DFT (r2SCAN) gives the Rh(111)/Si-terminated 3C-SiC(111) coincidence interface containing B (lowest-energy site, one solute atom per 0.75 nm², 4:3 surface unit cell match, twist angle 30°, SiC strain 0.7% and 0.7%) (remark: an idealized interface, with no sites tried inside the SiC) a shortest B-Rh distance from the solute of 2.01 angstrom, a Bader charge of solute B of 0.28 e and a boron solute atomic volume from Voronoi analysis of 8.6 Å³.